When a Si dangling bond (backed by three O) with added O near the interface of SiO2 on Si0.75Ge0.25(110) strained to Si (4.3 Å into the amorphous SiO2 from interface 2) is calculated with HSE06 (remark: one site in one model; the site was built around H, so may be tight; a lower structure may be missing; not checked against measurements), the binding energy (positive if bound) relative to a free O atom (charge 0 before and after) is 4.97 eV, the binding energy (positive if bound) relative to a free O atom (charge -1 before and after) is 6.97 eV, the binding energy (positive if bound) relative to a free O atom (Fermi level at the VBM of Si0.75Ge0.25) is 4.66 eV, the binding energy (positive if bound) relative to a free O atom (Fermi level at mid-gap of Si0.75Ge0.25) is 5.56 eV and the binding energy (positive if bound) relative to a free O atom (Fermi level at the CBM of Si0.75Ge0.25) is 6.13 eV. We ran r2SCAN on a Si dangling bond (backed by two Si and one O) with added O near the interface of HfO2/SiO2 on Si(001) (0.6 Å into the Si from interface 1, the upper (001) face of Si against SiO2) (remark: one site in one model; the site was built around H, so may be tight; a lower structure may be missing; not checked against measurements) and found that its binding energy (positive if bound) relative to a free O atom (charge 0 before and after) is 5.70 eV. We ran HSE06 on a Ga dangling bond (backed by three N) after O addition, near the interface of SiO2 on the polar faces of Al0.25Ga0.75N (0.6 Å into the Al0.25Ga0.75N from interface 1, the metal face, (0001), of Al0.25Ga0.75N against SiO2) (remark: one site in one model; the site was built around H, so may be tight; a lower structure may be missing; the passivant also bonds to other atoms; not checked against measurements) and found that its binding energy (positive if bound) relative to a free O atom (charge 0 before and after) is 4.04 eV, its binding energy (positive if bound) relative to a free O atom (charge -1 before and after) is 6.75 eV, its binding energy (positive if bound) relative to a free O atom (Fermi level at mid-gap of Al0.25Ga0.75N) is 3.65 eV and its binding energy (positive if bound) relative to a free O atom (Fermi level at the CBM of Al0.25Ga0.75N) is 6.73 eV. We ran r2SCAN on a V_N–O complex near the Al2O3/GaN(0001) interface (4.1 Å into the GaN from interface 1, the Ga face, (0001), of GaN against Al2O3) (remark: one site in one model; not checked against measurements) and found that its binding energy (positive if bound) relative to a free O atom (charge +1 before and after) is 8.24 eV, its binding energy (positive if bound) relative to a free O atom (Fermi level at the VBM of GaN) is 8.24 eV, its binding energy (positive if bound) relative to a free O atom (Fermi level at mid-gap of GaN) is 8.24 eV and its binding energy (positive if bound) relative to a free O atom (Fermi level at the CBM of GaN) is 8.16 eV. We ran HSE06 on a Si dangling bond (backed by three C) with added O near the interface of nitrided SiO2 on the polar faces of 4H-SiC (0.7 Å into the 4H-SiC from interface 1, the Si face, (0001), of 4H-SiC against nitrided SiO2) (remark: one site in one model; the site was built around H, so may be tight; a lower structure may be missing; the passivant also bonds to other atoms; a nearby site is lower; a lower state of another sort isn't counted; not checked against measurements) and found that its binding energy (positive if bound) relative to a free O atom (charge +1 before and after) is 3.13 eV.